At the DFT-PBE level, Ce1 Ni4 Si1 in Cmmm (+0.75% (001) biaxial strain) shows a d_max from Ce to its first coordination shell of 3.248 Å and a strain component in the direction normal to (001) of -0.626 %.